Simulation summary

Formula & Space group & Method & Result & experimental value \\
\hline
Nb12Pd3In & Pmmm & r²SCAN & width of the hyperbolic frequency range 0.00 eV; average interband contribution to Im(ε) in the 800–2500 nm range 74 & - \\
MnCuLa$_{2}$S$_{5}$ & Cmc2$_{1}$ & HSE06 & calculated energy gap 0.00 eV & - \\
HfP2 & Pnma & r²SCAN & modulus of rigidity 94.0 GPa; Young modulus 229 GPa; Poisson's ratio ν 0.22; D$_{calc}$ 8.11 g cm⁻³; bulk modulus 136 GPa; Ranganathan–Ostoja-Starzewski anisotropy index 0.17 & density 8.165 g/cm³ (X-ray) \\
LiCdMnCl6 & P42nm & r²SCAN+U & average Bader charge of Li 0.92 e; average Bader charge of Cd 1.24 e; average Bader charge of Mn 1.63 e; average Bader charge of Cl -0.63 e & - \\
Al$_{7}$Mg$_{3}$Si$_{4}$O$_{22}$ & Amm2 & r²SCAN & average atomic basin volume of magnesium from Bader analysis 4.8 Å³; average atomic basin volume of aluminum from Bader analysis 3.3 Å³; average atomic basin volume of silicon from Bader analysis 2.8 Å³; average atomic basin volume of oxygen from Bader analysis 14.7 Å³ & - \\
In$_{5}$Pd$_{6}$Hf & Cmmm & r²SCAN & average atomic basin volume of hafnium from Bader analysis 13.2 Å³; average atomic basin volume of palladium from Bader analysis 18.9 Å³; average atomic basin volume of indium from Bader analysis 16.7 Å³ & - \\
Ga$_{2}$Zn$_{2}$ScTh & P$\bar{3}$m1 & r²SCAN & first-neighbor distance r(Zn–Ga) 2.50 Å; first-neighbor distance r(Sc–Zn) 2.89 Å; first-neighbor distance r(Th–Ga) 3.21 Å & - \\
SnRh$_{6}$Nb$_{5}$ & Cmmm & r²SCAN & density of states at the Fermi energy 0.78 per eV per atom & - \\
Al$_{5}$RhCr & P4/mmm & r²SCAN & magnetic moment at the Cr site 3.19 Bohr magnetons; magnetic moment at the Rh site 0.07 Bohr magnetons & - \\
Rh$_{2}$La$_{3}$B$_{2}$N$_{3}$ & I4/mmm & r²SCAN & E$_{form}$ -1.31 eV per atom & - \\
Pu$_{3}$AcTl$_{2}$O$_{12}$ & C2/m & r²SCAN+U & O 2p PDOS per atom integrated over occupied states 4.4; centre of gravity of the occupied O 2p states with respect to the top of the valence band -2.51 eV & - \\
ordered Na$_{0.25}$Li$_{0.75}$PaO$_{3}$ & Im$\bar{3}$ & r²SCAN shifted to the HSE06 gap & n$_{∞}$ 1.97; optical dielectric constant 3.89; index of refraction n for 589 nm light 2.01; constringence 36; direct optical absorption onset E$_{onset}$ at 1 μm⁻¹ 5.37 eV; calculated optical absorption onset relative to E$_{g}$ 0.34 eV & - \\
ScCuCl$_{4}$ & C2/c & r²SCAN+rVV10 & main component V$_{zz}$ of the EFG tensor at Cu -8.00 ×10²¹ V/m²; EFG asymmetry (Cu) 0.26; modulus of the copper nuclear quadrupole coupling e²Qq/h 42.6 MHz; highest ν$_{NQR}$(Cu) 21.5 MHz; main component V$_{zz}$ of the EFG tensor at Sc 0.41 ×10²¹ V/m²; EFG asymmetry (Sc) 0.63 & - \\
InAuPt$_{2}$Mg$_{2}$La$_{3}$ & Amm2 & r²SCAN & cell volume per atom 24.2 Å³/atom & - \\
In$_{9}$Ni$_{2}$Ba & P6/mmm & r²SCAN & imaginary part of the interband dielectric function at 0.5 eV 74; imaginary part of the interband dielectric function at 0.75 eV 62; imaginary part of the interband dielectric function at 1 eV 62; imaginary part of the interband dielectric function at 1.25 eV 59; imaginary part of the interband dielectric function at 1.5 eV 43; imaginary part of the interband dielectric function at 2 eV 25 & - \\
PrCeNa$_{2}$S$_{4}$ & P2/m & r²SCAN & site-projected moment m(Ce), neglecting Pr-4f moments 0.99 Bohr magnetons & - \\
SmH2 & Fm-3m & r²SCAN & lightness in the CIE L*a*b* color space 55; colour parameter a* -6; b* -9; CIELAB chroma 11 & - \\
Cs2RbVCl6 & Fm-3m & r²SCAN+U+rVV10 & DOS effective mass m$_{d}$* of the conduction band 6.0 mₑ; electron effective density of states (Nc) at 300 K 3.7e+20 cm⁻³; energy offset of the next same-spin conduction band 1.44 eV; energy of the opposite-spin conduction band minimum above the CBM 1.15 eV; hole mass 13 mₑ; density of states effective mass of holes 9.0 mₑ & - \\
Zn$_{2}$Au$_{2}$AgCu$_{2}$ & C2/m & r²SCAN & single-crystal elastic constant C46 1.1 GPa & - \\
SrPdSe$_{2}$O$_{6}$ & C2/c & r²SCAN + SOC & valence-band spin splitting 0.00 meV; spin-splitting parameter α of the valence band 0.00 eV Å; conduction-band spin splitting 0.00 meV; coefficient α of the linear-in-k spin splitting in the conduction band 0.00 eV Å & - \\
Ni$_{2}$Ag$_{3}$O$_{4}$ & P6$_{3}$/mmc & r²SCAN & imaginary part of the interband dielectric function at 3 eV 6.9; imaginary part of the interband dielectric function at 5 eV 5.0 & - \\
TcTlRbCl$_{6}$ & P$\bar{3}$1c & r²SCAN+rVV10 & Rb 4p PDOS per atom integrated over occupied states 6.0; centre of gravity of the occupied Rb 4p states with respect to the top of the valence band -9.18 eV; Tl 6s PDOS per atom integrated over occupied states 2.0; centre of gravity of the occupied Tl 6s states with respect to the top of the valence band -3.32 eV; Tl 6p PDOS per atom integrated over occupied states 0.7; Tc 4d PDOS per atom integrated over occupied states 5.1 & - \\
Mg8Ag2Sn & Imm2 & r²SCAN & Fermi-level density of states g(E$_{F}$) in the presence of SOC 0.31 per eV per atom & - \\
Th$_{2}$MnN$_{3}$ & Immm & r²SCAN & modulus of the thorium nuclear quadrupole coupling e²Qq/h 501 MHz; highest ν$_{NQR}$(Th) 139 MHz & - \\
Sc2Pt9Ga & P4/mmm & r²SCAN & single-crystal elastic constant C11 316 GPa; single-crystal elastic constant C12 179 GPa; single-crystal elastic constant C13 180 GPa; single-crystal elastic constant C33 319 GPa; single-crystal elastic constant C44 107 GPa; single-crystal elastic constant C66 109 GPa & - \\
AuRh$_{4}$Sr$_{2}$Sb$_{3}$ & P$\bar{4}$m2 & r²SCAN & E$_{form}$ -0.69 eV per atom & - \\
Al$_{2}$BaTe$_{4}$ & Cccm & r²SCAN+rVV10 shifted to the HSE06 gap & n$_{∞}$ 2.52; optical dielectric constant 6.36; index of refraction n for 589 nm light 2.72; Δn (long-wavelength limit) 0.157; birefringence (λ = 589 nm) 0.203; direct optical absorption onset E$_{onset}$ at 1 μm⁻¹ 3.30 eV & - \\
Pd$_{6}$TiLa & P4/mmm & r²SCAN & main component V$_{zz}$ of the EFG tensor at La -1.12 ×10²¹ V/m²; EFG asymmetry (La) 0.00; modulus of the lanthanum nuclear quadrupole coupling e²Qq/h 5.58 MHz; highest ν$_{NQR}$(La) 1.19 MHz; main component V$_{zz}$ of the EFG tensor at Ti -1.03 ×10²¹ V/m²; EFG asymmetry (Ti) 0.00 & - \\
ZnY$_{4}$Sb & F$\bar{4}$3m & r²SCAN & Y 4d projected DOS at the Fermi level (states/eV per Y atom) 0.86; Zn 3d projected DOS at the Fermi level (states/eV per Zn atom) 0.019; Sb 5s projected DOS at the Fermi level (states/eV per Sb atom) 0.005; Sb 5p projected DOS at the Fermi level (states/eV per Sb atom) 0.059 & - \\
Ni5VO4(BO3)2 & Pmc21 & r²SCAN+U & E$_{form}$ -1.84 eV per atom & - \\
La15In4Ga & P4/mmm & r²SCAN & net spin moment 0.18 μB per atom & - \\
TlRu2(P2O7)2 & P-1 & r²SCAN & main component V$_{zz}$ of the EFG tensor at Tl 13.5 ×10²¹ V/m²; EFG asymmetry (Tl) 0.92 & - \\